Calculated properties

Experiment gives CoNi (fcc, Fm-3m) a shear modulus of 69.6 GPa and a Young's modulus of 183.4 GPa (tensile test). r2SCAN gives rhombohedral CoNi in R-3m, rhombohedral a shear modulus of 104 GPa and a Young's modulus of 269 GPa. r2SCAN gives MnGeO4 in Pmmm a gain of a spin spiral over the lowest collinear order of 1.1 meV per magnetic atom, a twist of the spin spiral of 267 ° per nm, a period of the spin spiral of 14 Å and an angle from collinear of the spiral's nearest spins that turn of 76 °. r2SCAN+rVV10 gives Mn2Sc2S5 in I-4 a largest atomic moment of 4.23 μB, a magnetisation of 0.00 T and a lead of parallel spins over the best other order of -154 meV per magnetic atom. vdW-DF-cx gives monoclinic BaSbSe2S in P21/c, monoclinic a volume of 28 Å³/atom.